According to r²SCAN+U, cubic strontium fluoride has an energy of formation of -4.3 eV/atom. In experiments on it, the formation enthalpy is -1217 kJ/mol (fluorite).
According to r²SCAN+rVV10, KBeAs (P4/nmm) has a volume of 21 Å³/atom.
At the DFT-r2SCAN level, Dy3Ni6Ga2 (Im-3m) shows an energy of formation of -0.6 eV/atom.
According to a fit to the RPA's screening (on r²SCAN's bands), CuAu-ordered copper indium telluride (P-4m2) has an inverse range of the screening of 1.16 Å⁻¹.